Be2Zn3Se4Te in R3m, under biaxial strain of -3% in the (11-20) plane, other dimensions fixed; DFT-HSE06 (remark: without LO-TO splitting); top optical phonon 586 cm-1
Sc3BiSe4Cl4 in Cm; mBEEF (remark: doubtful: it includes the strain energy of another functional's geometry); energy of formation -1.71 eV/atom
SrMg2SbBi in P3m1; MS-B86bl; energy of formation -0.68 eV/atom
Ba2CaPbS4 in P2/m; DFT-r2SCAN; density 4.673 g/cm³; mean distance to the nearest neighbour 3.010 Å; lattice constant a 7.487 Å; lattice constant b 4.338 Å; lattice constant c 7.542 Å; β of the conventional cell 109.4 °
Fr3HF2 in P-3m1; HISS; calculated band gap 3.96 eV
K2SnNbO6 in Fm-3m; DFT (LDA); energy of formation -2.32 eV/atom
In5N4P in R3m; DFT-r2SCAN; lowest optical phonon at the zone centre (negative if imaginary) 39.17 cm⁻¹
Al5Ge3 in P1; DFT-r2SCAN (remark: doubtful: it relaxed to a cell whose proportions differ from the given one's by over 8%); lowest optical phonon at the zone centre (negative if imaginary) 62.78 cm⁻¹